Simulation summary

the loss of one H atom from adsorbed CCHCHCHCCH2CH2CO to the Rh(111) surface, leaving CCHCHCHCCHCH2CO* and H* was studied in harmonic transition-state theory on optB88-vdW//rev-vdW-DF2 (remark: the same calculation in rev-vdW-DF2 missed its lab check on barriers), where its base-10 logarithm of the forward reaction rate constant in s⁻¹ at 200 °C equals 6.3, its base-10 logarithm of the forward reaction rate constant in s⁻¹ at 300 °C equals 7.5, its base-10 logarithm of the forward reaction rate constant in s⁻¹ at 400 °C equals 8.4 and its 300 °C reverse rate constant per site at unit coverages, log10(k/s⁻¹) equals 6.2.
MoO2Cl2 adsorbed on a full inhibitor layer of bis(dimethylamino)dimethylsilane (bound by SiMe2(NMe2)2 + H* → SiC4H12N* + C2H7N; 2.0 per nm²), less one molecule per cell, on amorphous TiO2 with 4.1 OH/nm² (surface cell area 1.46 nm²) was studied in HSE06-D3(BJ)//r²SCAN+rVV10 (remark: not checked against measurements; one patch of a glass that a learned potential made), where its adsorption energy of the intact molecule, negative when bound equals -1.20 eV.
The reaction O-H* + TiCl4 → O-TiCl3* + HCl at a full inhibitor layer of bis(dimethylamino)dimethylsilane (bound by SiMe2(NMe2)2 + H* → SiC4H12N* + C2H7N; 2.1 per nm²) on amorphous SiO2 with 4.1 OH per nm² (1.45 nm² cell, gas at 10 Pa) was studied in transition-state theory on rev-vdW-DF2//r²SCAN+rVV10 (remark: not checked against measurements; one patch of a glass that a learned potential made; the slab has a lower form; with estimated vibrations), where its log10 of the net turnover frequency in s⁻¹ at 150 °C, neglecting competing reactions equals -2.0, its log10 of the net turnover frequency in s⁻¹ at 250 °C, neglecting competing reactions equals -1.7 and its log10 of the net turnover frequency in s⁻¹ at 350 °C, neglecting competing reactions equals -1.5.
The removal of one surface atom as GeCl(g) on HCl adsorbed on clean Ge(100)-p(2×2) with tilted dimers, 1.6 molecules nm⁻² (1.28 nm² supercell) was studied in RPBE//r²SCAN+rVV10 (remark: not checked against measurements; an upper bound), where its energy cost of removal at the easiest site found, with any ligands abstracted from the surface equals 3.62 eV.
the zirconium–rhenium neutral-atom pair in isolation (lowest state found, impact parameter b = 0, vs. Ecm) was studied in scalar-relativistic r²SCAN (remark: not checked against measurements), where its r_min at 300 eV equals 0.938 Å, its r_min at 1000 eV equals 0.706 Å and its r_min at 3000 eV equals 0.520 Å.
CuCp adsorbed on Cu(111) was studied in rev-vdW-DF2, where its Bader charge on the adsorbate (net) equals 0.01 e, its adsorbate-induced work function change, one adsorbate per 0.9 nm² equals -0.30 eV and its top harmonic vibrational frequency of the adsorbed species equals 3158 cm^-1.
Within LAK on r²SCAN geometries, a Ga atom (bonded to 4 O; 3.87 Å from the defect) at interstitial H (charge -1; as a hydroxyl; nearest metals Zn at 2.2 Å, Zn at 2.3 Å, Ga at 2.4 Å, In at 2.7 Å and In at 3.0 Å) in a-InGaZnO4 (remark: such values missed their lab check; a learned potential made the glass; it may ionize in a larger cell; metals trap two of the electrons, and in HSE06 such forms are almost never as stable as charge +1; includes a lasting rearrangement of the glass) is found to have a C_Q (e²qQ/h) of ⁷¹Ga of 14.0 MHz.
Off-center P on the V site in VSi2 (P6222, hexagonal) was studied in DFT (r2SCAN), where its relaxation volume in a 243-site supercell equals 6.2 Å^3, its nearest defect atom–Si distance equals 2.26 Å, its distance of the P defect atom from the centre of its site equals 0.73 Å and its net atomic charge of the P defect atom from Bader analysis equals -1.21 e.
A vacancy on the scandium sublattice (VSc) in ScAl (Pm-3m, cubic) was studied in r²SCAN + dilute-defect thermodynamics with r²SCAN vibrations (remark: this method missed its lab check on diffusion in compounds), where its log10 of the equilibrium defect site fraction (per lattice site) at 400 °C, on-stoichiometry equals -6.1, its log10 of the equilibrium defect site fraction (per lattice site) at 400 °C, 0.2 at.% Al excess equals -4.2 and its log10 of the equilibrium defect site fraction (per lattice site) at 400 °C, 0.2 at.% Sc excess equals -7.8.
The band of the symmetric Ru-O stretch of O bonded to three Ru (2 modes per cell) at the reacting site after the step O2 → O* + O* (O2 dissociates at its O-O bond) on bare Ru(0001) (1.0 nm² cell) was studied in DFT (PBEsol) (remark: such values missed their lab check in r2SCAN+rVV10; the product may have lower forms), where its intensity-weighted mean harmonic frequency equals 541 cm^-1.
gaseous RuCpEt (name: (cyclopentadienyl)(ethyl)ruthenium) was studied in ωB97M-V//ωB97X-D3(BJ), where its weight of Ru-centered 4d orbitals in the relaxed anion's excess-electron orbital equals 58 %, its weight of C-centered 2p orbitals in the relaxed anion's excess-electron orbital equals 27 %, its weight of Ru-centered 5s orbitals in the relaxed anion's excess-electron orbital equals 6 %, its fraction of the excess-electron orbital not spanned by the occupied free-atom shells at the anion equilibrium geometry equals 5 % and its rms radius of the added electron's orbital at the anion equilibrium geometry equals 1.8 Å.
The reaction Br* + H* → HBr(g) (recombinative desorption) at the two atoms of one dimer (Ge-Br and Ge-H) on otherwise Cl-terminated Si(001)-(2×1) (cell area 2.36 nm²) was studied in rev-vdW-DF2//r²SCAN+rVV10 (remark: r2SCAN+rVV10 missed its lab check on barriers), where its activation energy Ea equals 1.48 eV, its activation barrier for the reverse reaction, starting from the adsorbed products equals 0.18 eV and its overall energy barrier including desorption (largest rise from any state to a subsequent one) equals 1.98 eV.
An O atom (in C10H14IrO4; bonded to C and Ir; one of 4 alike) of the adsorbed product of the step N-H* + Ir(acac)3 → N-Ir(acac)2* + Hacac on β-Si3N4(0001) with 6.0 NH2 and 6.0 NH per nm² (coverage 0.67 per nm²) was studied in PBEsol ΔSCF on r²SCAN+rVV10 geometries (remark: not checked against measurements; the product may have lower forms; less sure, as electrons probably drifted into a level that the hole pulls down), where its core-level O 1s binding-energy shift (relative to O bonded to C and Ir in gaseous Ir(acac)3) equals -0.99 eV.
a single gas-phase pair of neutral P atoms (lowest state found, impact parameter b = 0, vs. Ecm) was studied in scalar-relativistic PBE0 (remark: not checked against measurements), where its r_min at 1000 eV equals 0.4168 Å and its r_min at 3000 eV equals 0.2511 Å.
Within r²SCAN+rVV10, an unsupported (001) nanosheet comprising 2 cationic layers of m-HfO2 (P21/c) (H2O adsorbed on both faces, 2 per 26 Å² on each) (remark: not checked against measurements; sensitive to the arrangement of H; the k-mesh can miss a band edge) is found to have an EA (bulk band edge, mean of both faces) of 1.74 eV.
The oxygen-hydrogen pair (O(i)–H(i)) in bixbyite In2O3 (Ia-3, cubic) (most favourable atomic arrangement for each defect charge) was studied in hybrid DFT (HSE06) (remark: the pair may not be bound; the supercell may bias an open shell's anisotropy; not checked against measurements), where its defect level E(+2/+1) − Ev, hydrostatic strain with ΔV/V₀ = -1.5% equals 0.534 eV, its defect level E(+2/+1) − Ev, hydrostatic strain with ΔV/V₀ = +1.5% equals 0.613 eV, its charge transition level ε(+2/+1) relative to the VBM at -2% biaxial strain in the (001) plane, most favorable defect orientation equals 0.419 eV, its charge transition level ε(+2/+1) relative to the VBM at +2% biaxial strain in the (001) plane, most favorable defect orientation equals 0.583 eV, its (+2/+1) charge transition level above the VBM at -1% strain under uniaxial stress along [110], most favorable defect orientation equals 0.575 eV and its (+2/+1) charge transition level above the VBM at +1% strain under uniaxial stress along [110], most favorable defect orientation equals 0.603 eV.
the rubidium–lanthanum neutral-atom pair in isolation (lowest-energy state found, separate α and β spatial orbitals) was studied in scalar-relativistic r²SCAN, where its ⟨S²⟩ value at R = 2.4 Å equals 2.05, its ⟨S²⟩ value at R = 2.6 Å equals 2.09, its ⟨S²⟩ value at R = 2.8 Å equals 2.16, its ⟨S²⟩ value at R = 3 Å equals 2.23 and its ⟨S²⟩ value at R = 3.25 Å equals 2.28.
Nitrogen interstitial migration in Al (Fm-3m, cubic) (highest saddle point along the three-dimensional migration path, N with 4 Al in its first coordination shell) was studied in DFT (r2SCAN), where its lower vibrational energy ħω of N perpendicular to the migration path (host atoms fixed) equals 57 meV and its higher N vibrational frequency ħω normal to the jump path in a rigid host lattice equals 83 meV.
Within r²SCAN-D4//ωB97X-D3(BJ), the gas-phase dissociative ionization e⁻ + CHCl=CHCl → CHClCH + Cl⁺ + 2 e⁻ (parent molecule: (Z)-1,2-dichloroethylene) is found to have a thermochemical threshold Eth(0 K) of 16.93 eV.
tetragonal (P42/nmc) HfO2 with Al on 12.5% of the cation sites and compensating vacancies on 3.12% of the O sites, with the dopants filling adjacent cation planes in turn, normal to the polar phase's a axis (variable-cell relaxation to zero stress, Hf28Al4O62 supercell) was studied in DFT (PBEsol) (remark: the same calculation in r2SCAN+rVV10 missed its lab check; the tetragonal cell is distorted, and is tetragonal only on average), where its energy relative to the polar o-phase (Pca2_1) equals 7.2 meV per formula unit.
Within DFT (r2SCAN), an interstitial Ru impurity in hydrogenated silicon carbonitride dielectric (amorphous SiCN:H, [H] = 21 at.%) (net charge 0, mean of the cells) (remark: not checked against measurements; the glass is a bond-switching model; an electronic state is unsure; the guest binds to a flaw of the glass in some cells; a lower path may be missing) is found to have an Em (10 Å, from lowest-energy site) of 5.62 eV.
Within LC-ωPBE-D3(BJ)/SMD//B3LYP-D4, the aqueous reaction CH3C(O)OOH + Ge(OH)2(SiH3)2 → CH3COOH + Ge(OH)2(SiH3)(OSiH3) (undissociated molecules at 1 mol/L in pure water, no explicit solvent) (remark: checked against only a few measurements) is found to have a ΔrG(25 °C) of -454.0 kJ/mol.
Within HSE06 ΔSCF on r²SCAN geometries, substitutional nitrogen on the oxygen site (NO) in HfZrO4 (Pc, monoclinic) (polar orthorhombic phase, Hf and Zr in alternate (001) planes, charge -1, on the O site with 2 Hf at 2.12 to 2.24 Å and 2 Zr at 2.15 to 2.26 Å, atom: O with 2 Hf at 2.10 to 2.12 Å and 1 Zr at 2.14 Å, 4.2 Å from the defect) (remark: such values missed their lab check) is found to have an O 1s BE shift referenced to the same crystallographic site in the pristine host of -0.29 eV and an O 1s core-level shift with respect to the site-averaged pristine bulk value of -0.53 eV.
Nitrogen interstitial migration in TiAl3 (I4/mmm, tetragonal) (along the fastest axis, which lies in the (001) plane, N2 pressure of 1 bar, dilute-solution approximation, ignoring compound phases) was studied in r²SCAN+rVV10 + harmonic transition-state theory on rescaled r²SCAN geometries and vibrations (remark: not checked against measurements; beyond the dilute limit, so only a formal value), where its log10 P (permeability in atoms/m/s, T = 100 °C) equals 11.9, its log10 P (permeability in atoms/m/s, T = 400 °C) equals 14.6 and its log10 P (permeability in atoms/m/s, T = 800 °C) equals 16.0.